Task: estimate the r²SCAN result for Sr2IrCuGa4 (Amm2, no. 38).
Answer: colour CIELAB (L*) 77, colour CIELAB (a*) 7, colour CIELAB (b*) 12 and colour CIELAB (C*) 14

Q: What does r2SCAN+rVV10 give for BaSr5Bi4 (C2/m, no. 12)?
A: The colour CIELAB (L*) is 67, the colour CIELAB (a*) is -2, the colour CIELAB (b*) is -1 and the colour CIELAB (C*) is 2.

Q: What does r²SCAN give for Sc4RhGe8 (Pmm2, no. 25)?
A: The colour CIELAB (L*) is 78, the colour CIELAB (a*) is 0.00, the colour CIELAB (b*) is 1 and the colour CIELAB (C*) is 1.

Q: What does r²SCAN give for La3Ni4Al4 (I-43m, no. 217)?
A: The colour CIELAB (L*) is 78, the colour CIELAB (a*) is 0.00, the colour CIELAB (b*) is 2 and the colour CIELAB (C*) is 3.

Task: estimate the r²SCAN result for Rh5SnSi (P4/mmm).
Answer: colour CIELAB (L*) 81, colour CIELAB (a*) 4, colour CIELAB (b*) -2 and colour CIELAB (C*) 5

Task: estimate the r²SCAN result for Y2Pd5Ag (Pbam).
Answer: colour CIELAB (L*) 78, colour CIELAB (a*) 0.00, colour CIELAB (b*) -3 and colour CIELAB (C*) 3

Q: What does r²SCAN give for Y2PdGa6 (P-3m1, no. 164)?
A: The colour CIELAB (L*) is 81, the colour CIELAB (a*) is 2, the colour CIELAB (b*) is 0.00 and the colour CIELAB (C*) is 2.

Task: estimate the r²SCAN result for Ru2GeP (P2_1/c, no. 14).
Answer: colour CIELAB (L*) 73, colour CIELAB (a*) 0.00, colour CIELAB (b*) -2 and colour CIELAB (C*) 2

Q: What does r²SCAN give for CaLaAl2Si2 (P-3m1, no. 164)?
A: The colour CIELAB (L*) is 71, the colour CIELAB (a*) is 7, the colour CIELAB (b*) is 2 and the colour CIELAB (C*) is 7.

Task: estimate the r²SCAN result for Y2Cu2SnSi (P-6m2).
Answer: colour CIELAB (L*) 74, colour CIELAB (a*) 5, colour CIELAB (b*) 17 and colour CIELAB (C*) 18

Q: What does r²SCAN give for La6Mg5Sn (Cmmm)?
A: The colour CIELAB (L*) is 80, the colour CIELAB (a*) is 1, the colour CIELAB (b*) is 3 and the colour CIELAB (C*) is 4.

Q: What does r²SCAN give for YPtB4 (I4/mmm, no. 139)?
A: The colour CIELAB (L*) is 73, the colour CIELAB (a*) is -1, the colour CIELAB (b*) is 8 and the colour CIELAB (C*) is 8.

Q: What does r²SCAN give for ZrTi3 (Pmm2, no. 25)?
A: The colour CIELAB (L*) is 83, the colour CIELAB (a*) is 1, the colour CIELAB (b*) is 3 and the colour CIELAB (C*) is 3.

Task: estimate the r²SCAN result for AgIn4Sn4 (I-42m, no. 121).
Answer: colour CIELAB (L*) 94, colour CIELAB (a*) 0.00, colour CIELAB (b*) 0.00 and colour CIELAB (C*) 0.00

Q: What does r²SCAN give for CaMg2Si2 (I4/mmm, no. 139)?
A: The colour CIELAB (L*) is 77, the colour CIELAB (a*) is -4, the colour CIELAB (b*) is 4 and the colour CIELAB (C*) is 6.

Task: estimate the r²SCAN result for MgPd4Ga2Al (R-3m).
Answer: colour CIELAB (L*) 80, colour CIELAB (a*) 14, colour CIELAB (b*) 41 and colour CIELAB (C*) 43